DFT results

1. CrNiRh (Imm2): r2SCAN meta-GGA mass per unit volume 9.53 g/cc, formation energy with respect to competing phases 64 meV/atom, cohesive energy 4.56 eV/atom, total density of states (TDOS) at E_F 0.88 per eV per atom
2. Cs4Ni2Co2O9 (P-3m1): r2SCAN meta-GGA volume 21 Å³ per atom
3. PdCuAu2 (P4/nmm, tetragonal): r2SCAN meta-GGA net spin moment 0.0 Bohr magnetons per atom
4. PtVO4 (I41md, tetragonal), element: V: PBEsol+U+V mean linear-response U 7.00 eV, mean extended Hubbard parameter V for metal–ligand pairs (linear response) 1.37 eV, d-projected weight at the valence-band maximum (VBM) within PBEsol+U+V 19 %